compound  space group  system  theory  result
Al₄AsSb₃  Amm2, #38  -  PET-MAD-S 1.6 (machine-learned potential)  ΔEf -0.32 eV atom⁻¹
TiSnTe4  P3m1  -1.5% biaxial strain in the (0001) plane  rVV10  volume 30.8 A^3/atom